Crystal; Space group; System; Functional; Result
HfPbSi2O8; No. 119; -; DFT-PBEsol; "lowest optical phonon at the zone centre (negative if imaginary) 121.8 cm⁻¹; mean electronic relative permittivity 4.702; mean lattice thermal conductivity at 300 K 11.52 W/(m K); lattice thermal conductivity across the c axis at 300 K 11.08 W/(m K); lattice thermal conductivity along the c axis at 300 K 12.40 W/(m K); mean lattice thermal conductivity at 300 K with a single isotope of each element 11.56 W/(m K)"
ordered In0.25Ga0.75P0.75As0.25; No. 38; [001] axis strained uniaxially by -0.5%; hybrid DFT (HSE06); lowest optical phonon at the zone centre (negative if imaginary) 63.16 cm⁻¹